compound & symmetry & theory & volumetric mass density [g/cm³] & average nearest-neighbor distance [angstrom] & unit cell dimension a [angstrom] & unit cell dimension b [angstrom] & unit-cell parameter c [angstrom] & cell angle beta (conventional cell) [°] \\
\hline
monoclinic BiSc₃Se₆ & Pm & r2SCAN+D3(BJ) & 5.374 & 2.679 & 6.833 & 3.904 & 9.760 & 103.9 \\